Computed values

When La6Pt4CuAuIn6 in P-62m is calculated with HSE06, the theoretical band gap is 0.0 eV.
We ran r²SCAN on MoVSi4 in No. 67 and found that its theoretical band gap is 0.0 eV.
When the (110) surface of Mg2Sc2Co in I4/mmm (8.8 Å film) is calculated with PBEsol+DMFT, the theoretical band gap is 0.0 eV.
When the (10-10) face of MgCN2 in No. 166 (4.7 Å thick film) is calculated with HSE06, the theoretical band gap is 1.0 eV.
When an ultrathin sheet of Mo2TiS6 in No. 8 (2 ML) is calculated with LDA, the theoretical band gap is 0.0 eV.
We ran HSE06 on the (11-20) surface of IrZnIn2 in P63/mmc (11.1 Å film) and found that its theoretical band gap is 0.0 eV.
We ran PBEsol on the (001) face of InAu3Sb2 in No. 139 (8.6 Å thick film) and found that its theoretical band gap is 0.0 eV.
We ran AM05 on the (11-20) surface of LiSrP in P63/mmc (6.5 Å film) and found that its theoretical band gap is 0.5 eV.
We ran HSE06 on the (110) face of chalcopyrite SnMgSb2 (9.2 Å thick film) and found that its theoretical band gap is 0.9 eV.
When Cd3ZnMg2SeSTe4 in No. 8 is calculated with mBJ, the theoretical band gap is 2.1 eV.
We ran HSE06 on PdCs2Te2 in No. 55 and found that its theoretical band gap is 1.7 eV.
We ran HSE12s on a thin (101)-oriented layer of ZnRh5 (~10 Å thick ({331} of the parent cubic lattice)) and found that its theoretical band gap is 0.0 eV.
We ran GW (G₀W₀@PBE) on ordered LiBr0.5I0.5 in No. 8 and found that its theoretical band gap is 6.1 eV.
We ran HSE06 on the (101) face of Ti2Te in No. 139 (13.0 Å thick film) and found that its theoretical band gap is 0.0 eV.
When the (11-20) face of ScSb in No. 194 (4.1 Å thick film) is calculated with HSE06, the theoretical band gap is 1.4 eV.
When the (100) surface of HfAu5 in C2/m (17.6 Å film) is calculated with HSE12s, the theoretical band gap is 0.0 eV.
When the (010) face of Au2Rb2SeTe in No. 38 (10.5 Å thick film) is calculated with HSE06 (remark: doubtful: the cells may differ in a second way, such as a distortion that only some of them made, so their differences needn't come from the stated change), the theoretical band gap is 2.5 eV.
When SnRb2I6 in No. 14 is calculated with HSE06@PBE, the theoretical band gap is 1.4 eV.
When ZnSr2NAs in No. 11 is calculated with HSE12s, the theoretical band gap is 1.5 eV.
We ran PBEsol+DMFT on the (110) face of Al3Pd2Co in No. 123 (6.2 Å thick film) and found that its theoretical band gap is 0.0 eV.
We ran PBEsol+DMFT on RhRuMnGe in No. 216 and found that its theoretical band gap is 0.0 eV.
When CoMn in Pm-3m is calculated with r²SCAN, the theoretical band gap is 0.0 eV.
When the (010) surface of La4AuBr5 in C2/m (8.1 Å film) is calculated with HSE06, the theoretical band gap is 0.0 eV.
When Bi2YLa in No. 166 is calculated with TM, the theoretical band gap is 0.0 eV.
We ran HSE06 on the (11-20) surface of In2GeSTe2 in P3m1 (8.3 Å film) and found that its theoretical band gap is 0.0 eV.
When SnIr2SrSb in No. 129 is calculated with HSE06, the theoretical band gap is 0.0 eV.
When the (001) face of Cu2V3 in No. 139 (13.7 Å thick film) is calculated with HSE06, the theoretical band gap is 0.0 eV.
When the (001) face of BaH4O2Br2 in No. 15 (3.8 Å thick film) is calculated with HSE12s, the theoretical band gap is 5.4 eV.
We ran HSE06 on the (11-20) face of Al2PtBa2 in No. 166 (6.4 Å thick film) and found that its theoretical band gap is 0.0 eV.
We ran PBEsol on AlRu2LaO6 in No. 31 and found that its theoretical band gap is 0.0 eV.
When Sn2ZnHf6 in No. 189 is calculated with optB86b-vdW, the theoretical band gap is 0.0 eV.
When the (11-20) face of Sc4GaC2Bi in No. 187 (5.0 Å thick film) is calculated with HISS, the theoretical band gap is 0.0 eV.